First-principles data

compound  symmetry  system  functional  remark  result
Hf on Te's site in free-standing monolayer 2H-MoTe2  -  -  r2SCAN+rVV10  a lower bound, as the guest's own compounds aren't counted; not checked against measurements  formation energy of the neutral defect (Mo-rich, Hf from hcp Hf) 1.80 eV; formation energy of the neutral defect (Te-rich, Hf from hcp Hf) 2.13 eV
Mg-doped zincblende Al0.67Sc0.33N (12.5% cation substitution) with charge-compensating vacancies on 4.17% of the N sites  -  σ = 0, single SQS configuration, Al26Sc16Mg6N46  r2SCAN+rVV10  -  Q_Bader(Al), mean 2.47 e; Q_Bader(Sc), mean 1.86 e; Q_Bader(Mg), mean 1.66 e; Q_Bader(N), mean -2.26 e
Ti_5 cluster on 1L-WSe2  -  lowest-energy structure found, unreacted with the surface  r2SCAN+rVV10  this method missed its lab check; rests on an intact structure that is metastable against reacting with the surface  binding energy per atom relative to isolated adatoms (positive = bound) 1.32 eV; detachment energy of one atom to an isolated adatom 1.78 eV; formation energy per metal atom (reference: bulk metal) 2.01 eV; cohesive energy per atom of the adsorbed cluster, including its bonding to the surface, vs. free atoms (positive = bound) 2.86 eV; E_frag (3 + 2 atoms, fragments adsorbed) 2.39 eV
gas-phase dissociative electron attachment e⁻ + SiH2(OiPr) → SiH2⁻ + OiPr  -  -  PBE0-D3(BJ)//ωB97X-D3(BJ)  not checked against measurements  0 K thermochemical threshold energy 2.57 eV
reaction of [Au(H2O)4]³⁺ with C6H4N3⁻ in water to give [Au(C6H5N3)(OH)(H2O)2]²⁺ and H2O  -  ligand, in any protonation state: benzotriazole  PBE0-D3(BJ)/SMD//B3LYP-D4 with no outer waters  the same calculation in ωB97M-V/SMD missed its lab check; the method's mean absolute error on like measurements is 8.8 log units  log stability constant (log₁₀ K) at 25 °C 44.8
reaction Rh(Me-amd)(CO)2(g) + 6 N2O(g) → Rh(s) + 4 CO2(g) + 2 HCN(g) + 7/2 H2(g) + 6 N2(g)  -  Me-amd: N,N'-dimethylacetamidinate  RPBE//rev-vdW-DF2  this method missed its lab check, putting depositions too far uphill  E_elec(products) − E_elec(reactants) -11.87 eV; ΔG at 200 °C with each gas at 1 bar -18.38 eV; ΔG at 300 °C with each gas at 1 bar -19.51 eV; ΔG at 400 °C with each gas at 1 bar -20.65 eV
4H-SiC  -  Si-site Al (Al(Si)), lowest formation energy configuration for each q  r²SCAN  not checked against measurements  algebraically smallest eigenvalue of Pij, the elastic dipole tensor, in the -1 charge state with EF at the valence-band edge (positive if the crystal expands) 3.8 eV; intermediate principal component of the defect elastic dipole in charge state -1, Fermi energy at the valence-band maximum, positive for a defect that expands the host 3.8 eV; largest principal value of the elastic dipole tensor in charge state -1 with the Fermi level at the VBM (positive for lattice expansion) 7.8 eV
ScAu4  I4/m  r2SCAN structure  LAK  -  areal ballistic conductance for transport normal to the (001) plane 0.422 ×10¹⁵ S/m²; areal ballistic conductance for transport normal to the (100) plane 0.443 ×10¹⁵ S/m²; areal ballistic conductance for transport normal to the (110) plane 0.452 ×10¹⁵ S/m²; areal ballistic conductance for transport normal to the (101) plane 0.452 ×10¹⁵ S/m²; areal ballistic conductance for transport normal to the (111) plane 0.462 ×10¹⁵ S/m²
the gas-phase dissociation MoCl(PMe3) → Mo(PMe3) + Cl  -  -  CCSD(T)//ωB97X-D3(BJ)  not checked against measurements; a ground state's spin is unsure  BDE at 0 K 5.01 eV
an isolated pair of neutral S and Lu atoms  -  lowest electronic state found, relative to the separate atoms  scalar-relativistic PBE0  not checked against measurements  two-body interaction energy at 1.2 Å separation 49.61 eV; two-body interaction energy at 1.3 Å separation 31.76 eV; two-body interaction energy at 1.4 Å separation 19.91 eV; two-body interaction energy at 1.5 Å separation 11.57 eV; two-body interaction energy at 1.6 Å separation 5.600 eV; two-body interaction energy at 1.8 Å separation -1.413 eV
CH3CH(C)NCHCNCCH2(a) → CH3CH(C)NCHCNCCH(a) + H(a) on the Ni(111) facet  -  -  rev-vdW-DF2  this method missed its lab check; close to its periodic image, so may depend on the cell's size  barrier height from the adsorbed reactant to the transition state 0.64 eV
AlHBr2 on the (110) surface of molybdenum  -  -  RPBE//rev-vdW-DF2  the same calculation in rev-vdW-DF2 missed its lab check; some starts fell apart, so it may be short-lived  adsorbate binding energy (negative = attractive) -1.96 eV; formation energy (reference species: Al(s), HBr(g), H2(g)) -3.59 eV
Ge-centred dangling bond with Si₂Ge back-bonds near the SiO2/Si0.75Ge0.25(001) interface with Si0.75Ge0.25 at its own relaxed lattice constant  -  Si0.75Ge0.25 side of interface 1, d = 0.9 Å  TASK  one site in one model; the same calculation in HSE06 failed its lab check on Si and SiC  effective Hubbard correlation energy U of the defect at charge 0 0.95 eV
diamond cubic Si  -  Co on a lattice site (Co(Si)), charge 0, spin 1/2, about C3v symmetry, nucleus: Si with 4 Si at 2.34 to 2.36 Å, 3.91 Å from the atom with the most spin, mean of 3 alike  HSE  not fully relaxed; may be spin-contaminated; the isotropic part lacks core polarization  smallest-magnitude principal value of the ²⁹Si hyperfine tensor -15.9 MHz; ²⁹Si A-tensor principal component of second-largest magnitude -17.1 MHz; ²⁹Si A-tensor eigenvalue of greatest magnitude -25.7 MHz
W solute atom at the [001] symmetric tilt Σ5 (310) grain boundary in face-centred cubic Cu  -  substituted for the most compressed Cu atom, one solute atom per 0.81 nm² of grain boundary  r²SCAN  this method missed its lab check  energy of the segregated solute minus that of the solute on a substitutional site in bulk Cu 0.39 eV
a free-standing (111) film of 5 cation layers cut from polar orthorhombic (Pca21) HfO2  -  polar axis c, with 1 × (O replaced by N on the positive face and H⁺ added on the negative face) per 45 Å² cell  r2SCAN+rVV10  not checked against measurements  avg. bond length (cation layer no. 1 from the +P surface) 2.113 Å; avg. bond length (cation layer no. 2 from the +P surface) 2.143 Å; avg. bond length (cation layer no. 3 from the +P surface) 2.130 Å; avg. bond length (cation layer no. 4 from the +P surface) 2.130 Å; avg. bond length (cation layer no. 5 from the +P surface) 2.110 Å